Calculated properties

Within DFT-PBEsol, Zr3Pd in Pm-3n is found to have a Poisson's ratio νH in the Hill approximation of 0.392, an isotropic aggregate VP of 4.540 km/s, a transverse wave speed cT in a polycrystalline solid of 1.917 km/s and a θD from the mean sound velocity of 238.7 K. InPO4 in F-43m was studied in B3LYP, where its Poisson's ratio νH in the Hill approximation equals 0.432, its isotropic aggregate VP equals 6.657 km/s, its transverse wave speed cT in a polycrystalline solid equals 2.297 km/s and its θD from the mean sound velocity equals 275.2 K. Within DFT-PBEsol, TaW3 in P2/m is found to have a Poisson's ratio νH in the Hill approximation of 0.303, an isotropic aggregate VP of 5.000 km/s, a transverse wave speed cT in a polycrystalline solid of 2.656 km/s and a θD from the mean sound velocity of 350.2 K. Sr2Cu2InSi in P4mm was studied in DFT-PBEsol (remark: doubtful: two programs disagree under PBEsol), where its Poisson's ratio νH in the Hill approximation equals 0.287, its transverse wave speed cT in a polycrystalline solid equals 2.089 km/s and its θD from the mean sound velocity equals 243.1 K. Within DFT-HSE06, MgY3S in Pm-3m is found to have a Poisson's ratio νH in the Hill approximation of 0.222, an isotropic aggregate VP of 5.613 km/s, a transverse wave speed cT in a polycrystalline solid of 3.354 km/s and a θD from the mean sound velocity of 361.8 K. Within DFT-PBEsol, Mo in Pm-3n is found to have a Poisson's ratio νH in the Hill approximation of 0.332, an isotropic aggregate VP of 6.362 km/s, a transverse wave speed cT in a polycrystalline solid of 3.192 km/s and a θD from the mean sound velocity of 426.5 K. In the lab, Mo (Im-3m) shows a transverse speed of sound of 3.4 km/s (293 K). In the lab, Mo (bcc, Im-3m) shows a Poisson's ratio of 0.32 (298 K) and a longitudinal speed of sound of 6250 m/s, or 6.25 km/s. In the lab, Mo (β) shows a Debye temperature of 460 K (calorimetric). Within DFT-PBEsol, Zr6GaSb in Pm-3 is found to have a Poisson's ratio νH in the Hill approximation of 0.319, an isotropic aggregate VP of 4.825 km/s, a transverse wave speed cT in a polycrystalline solid of 2.485 km/s and a θD from the mean sound velocity of 301.5 K. Within DFT-PBEsol, Cs2LiAlCl6 in Fm-3m is found to have a Poisson's ratio νH in the Hill approximation of 0.281, an isotropic aggregate VP of 3.504 km/s, a transverse wave speed cT in a polycrystalline solid of 1.933 km/s and a θD from the mean sound velocity of 219.9 K. Within DFT-PBEsol, Mg2Sc6C in Fm-3m is found to have a Poisson's ratio νH in the Hill approximation of 0.308. Mg2Sc6N in Fm-3m was studied in DFT (LDA), where its Poisson's ratio νH in the Hill approximation equals 0.250, its isotropic aggregate VP equals 6.377 km/s, its transverse wave speed cT in a polycrystalline solid equals 3.681 km/s and its θD from the mean sound velocity equals 450.1 K. Li2ZnSi in F-43m was studied in DFT-PBEsol, where its Poisson's ratio νH in the Hill approximation equals 0.156, its isotropic aggregate VP equals 6.351 km/s, its transverse wave speed cT in a polycrystalline solid equals 4.053 km/s and its θD from the mean sound velocity equals 559.2 K. ZrV3C4 in Pm-3m was studied in DFT-HSE06, where its Poisson's ratio νH in the Hill approximation equals 0.213, its isotropic aggregate VP equals 9.667 km/s, its transverse wave speed cT in a polycrystalline solid equals 5.838 km/s and its θD from the mean sound velocity equals 898.9 K. Within DFT-HSE06, ScAu4Al in F-43m is found to have a Poisson's ratio νH in the Hill approximation of 0.362, an isotropic aggregate VP of 3.786 km/s, a transverse wave speed cT in a polycrystalline solid of 1.760 km/s and a θD from the mean sound velocity of 221.4 K. NaAgSe in Cmme was studied in DFT-PBEsol (remark: doubtful), where its Poisson's ratio νH in the Hill approximation equals 0.390, its isotropic aggregate VP equals 2.744 km/s, its transverse wave speed cT in a polycrystalline solid equals 1.165 km/s and its θD from the mean sound velocity equals 131.5 K. Tl4As3Bi in P-43m was studied in GAM, where its Poisson's ratio νH in the Hill approximation equals 0.295, its isotropic aggregate VP equals 2.446 km/s, its transverse wave speed cT in a polycrystalline solid equals 1.318 km/s and its θD from the mean sound velocity equals 130.8 K. ZrRu2Sn in Fm-3m was studied in DFT-r2SCAN, where its Poisson's ratio νH in the Hill approximation equals 0.269, its isotropic aggregate VP equals 5.943 km/s, its transverse wave speed cT in a polycrystalline solid equals 3.343 km/s and its θD from the mean sound velocity equals 433.3 K. Within DFT-PBEsol, SrYAl4 in F-43m is found to have a Poisson's ratio νH in the Hill approximation of 0.198, an isotropic aggregate VP of 6.017 km/s, a transverse wave speed cT in a polycrystalline solid of 3.693 km/s and a θD from the mean sound velocity of 438.6 K. Within DFT-PBEsol, Mo2RhAl in Pmmm is found to have a Poisson's ratio νH in the Hill approximation of 0.374, an isotropic aggregate VP of 5.952 km/s, a transverse wave speed cT in a polycrystalline solid of 2.666 km/s and a θD from the mean sound velocity of 367.2 K. C15 ZrCo2 in Fd-3m was studied in DFT-PBEsol, where its Poisson's ratio νH in the Hill approximation equals 0.297, its isotropic aggregate VP equals 6.171 km/s, its transverse wave speed cT in a polycrystalline solid equals 3.314 km/s and its θD from the mean sound velocity equals 467.4 K. When ZrCo2 (Fd-3m) is measured, the Debye temperature is 420 K (from elastic constants). FeCo3S4 in I-42m was studied in rVV10, where its Poisson's ratio νH in the Hill approximation equals 0.255. Within DFT-PBEsol, AgNi4Sn in F-43m is found to have a Poisson's ratio νH in the Hill approximation of 0.379, an isotropic aggregate VP of 4.808 km/s, a transverse wave speed cT in a polycrystalline solid of 2.122 km/s and a θD from the mean sound velocity of 303.7 K. Within DFT-PBEsol, CdHe2SnF6 in Fm-3m is found to have a Poisson's ratio νH in the Hill approximation of 0.354. Within DFT-r2SCAN, Sc3GaO in Pm-3m is found to have a Poisson's ratio νH in the Hill approximation of 0.236, an isotropic aggregate VP of 6.842 km/s, a transverse wave speed cT in a polycrystalline solid of 4.020 km/s and a θD from the mean sound velocity of 521.8 K. W2IrNi in Pmm2 was studied in DFT-PBEsol, where its Poisson's ratio νH in the Hill approximation equals 0.298, its isotropic aggregate VP equals 5.344 km/s, its transverse wave speed cT in a polycrystalline solid equals 2.865 km/s and its θD from the mean sound velocity equals 395.8 K.